## H diffusion along the [1-210] symmetric tilt boundary with a (10-13) boundary plane in hcp Ru
RPBE results
remark: the same calculation in r2SCAN missed its lab check
energy of substitutional H above the most favourable H configuration there: 1.68 eV
energy difference between interstitial H and the most stable state of H there: 0.00 eV